{"compound": "PtCd", "space_group": "P4/nmm", "method": "DFT-PBEsol", "phonon-limited basal-plane resistivity at 300 K [μΩ·cm]": 7.047, "phonon-limited resistivity along the c axis at 300 K [μΩ·cm]": 11.14, "total EPC strength λ": 0.257, "electron mean free path at 300 K [nm]": 12.99}
{"compound": "AgNiSb2", "space_group": "P-3m1", "method": "DFT (r2SCAN)", "phonon-limited basal-plane resistivity at 300 K [μΩ·cm]": 9.878, "phonon-limited resistivity along the c axis at 300 K [μΩ·cm]": 20.55, "total EPC strength λ": 0.308, "electron mean free path at 300 K [nm]": 12.77}
{"compound": "Ti4InSnC2", "space_group": "P-6m2", "method": "DFT (r2SCAN)", "phonon-limited basal-plane resistivity at 300 K [μΩ·cm]": 13.45, "phonon-limited resistivity along the c axis at 300 K [μΩ·cm]": 39.94, "total EPC strength λ": 0.214, "electron mean free path at 300 K [nm]": 10.46}
{"compound": "Mo3Rh2Pt", "space_group": "P4/mmm", "method": "DFT (r2SCAN)", "phonon-limited basal-plane resistivity at 300 K [μΩ·cm]": 11.40, "phonon-limited resistivity along the c axis at 300 K [μΩ·cm]": 15.59, "total EPC strength λ": 0.451, "electron mean free path at 300 K [nm]": 10.12}
{"compound": "ZrNbSi2As2", "space_group": "P4mm", "method": "DFT (r2SCAN)", "phonon-limited basal-plane resistivity at 300 K [μΩ·cm]": 18.27, "phonon-limited resistivity along the c axis at 300 K [μΩ·cm]": 72.52, "total EPC strength λ": 0.380, "electron mean free path at 300 K [nm]": 9.881}
{"compound": "Ti3ZnGa3Ge2", "space_group": "P-62m", "method": "DFT-PBEsol", "remark": "doubtful", "phonon-limited basal-plane resistivity at 300 K [μΩ·cm]": 75.86, "phonon-limited resistivity along the c axis at 300 K [μΩ·cm]": 91.43, "total EPC strength λ": 0.327, "electron mean free path at 300 K [nm]": 3.901}
{"compound": "Mo2W7", "space_group": "P-3m1", "system": "same cell size and shape as Ti2W7", "method": "DFT-PBEsol", "phonon-limited basal-plane resistivity at 300 K [μΩ·cm]": 6.007, "phonon-limited resistivity along the c axis at 300 K [μΩ·cm]": 5.796, "total EPC strength λ": 0.299, "electron mean free path at 300 K [nm]": 15.21}
{"compound": "BaAgCuSi", "space_group": "R3m", "method": "DFT (r2SCAN)", "phonon-limited basal-plane resistivity at 300 K [μΩ·cm]": 19.80, "phonon-limited resistivity along the c axis at 300 K [μΩ·cm]": 64.00, "total EPC strength λ": 0.439, "electron mean free path at 300 K [nm]": 7.497}